Computed values

| formula | symmetry | system | method | remark | result |
|---|---|---|---|---|---|
| monoclinic Sn2C3Si3 | Cm, no. 8 | - | PBEsol | - | mean density of states in a window of roughly ±0.2 eV centred on EF 0.175 states/eV per atom |
| tetragonal ordered KTa0.5Nb0.5O3 | P4/mmm, no. 123 | under biaxial strain of +1% in the (110) plane, other dimensions fixed | PET-MAD-S 1.6 (machine-learned potential) | without LO-TO splitting | highest optical phonon frequency at Γ 707 1/cm |
| tetragonal GaNiCoTi | P4mm, no. 99 | - | PBE | - | V/N 12.9 Å³/atom |
| Cd3Mn3B4O12 | R3 | - | PBE+U | - | V/N 12.8 Å³/atom |
| Sr3HfMn2O9 | P4mm | - | PBEsol | - | E_form -2.71 eV atom⁻¹ |
| rhombohedral Co3RhSi4 | R3, no. 146 | (0001) in-plane biaxial strain of +2.4% | PBE | - | computed energy gap 0.00 eV |
| tetragonal Cu2CoTi | P4mm, no. 99 | (001) in-plane biaxial strain of +0.5% | r²SCAN | - | density of states at the Fermi energy 0.452 states/eV per atom; Fermi-surface average of vF 3.504 10⁵ m/s |
| Pb2BiTaO6 | P4/mmm | - | r²SCAN | - | E_form -1.62 eV atom⁻¹ |
| WTe2 | - | sheet, +3% biaxial strain in its plane | WC | - | wavenumber of the lowest-lying optical phonon at the Brillouin zone centre (negative if imaginary) 115.6 1/cm |
| trigonal ordered Ge0.375Si0.625 | P3m1, no. 156 | strained +2.25% in shear between [1-100] and [0001] | PBEsol | - | average nearest-neighbor distance 2.381 angstrom; shortest Si–X distance (X in the first shell) 2.368 angstrom; longest Si–X distance (X = first-shell neighbor) 2.421 angstrom |
| orthorhombic TaZrSi2 | Pmmm, no. 47 | - | LDA | - | V/N 16.2 Å³/atom |
| ZrPtS4 | P2/m | +1% uniaxial strain along [001] | PBE+D3(BJ) | doubtful | ⟨ε∞⟩ 13.81; n_avg (long-wavelength limit, mean over directions) 3.717 |
| monoclinic ordered CdTe0.5Se0.5 | Cm, no. 8 | under uniaxial strain of -1.5% in the [010] direction | HSE06@PBE | - | computed minimum direct band gap 1.105 eV |
| monoclinic ordered SnSe1.25S0.75 | Cm, no. 8 | - | HSE06@PBE | - | computed energy gap 1.03 eV |
| monoclinic Cd3STe2 | Cm, no. 8 | - | PBE | - | V/N 32.7 Å³/atom |
| tetragonal Hf3SrBa2O9 | P4/mmm, no. 123 | - | PBE | - | mass density 7.894 g/cm^3; average nearest-neighbor distance 2.255 angstrom; unit-cell parameter a 4.180 angstrom; c lattice constant 12.54 angstrom; mean distance between the strontium site and the 12 closest atoms 2.925 angstrom |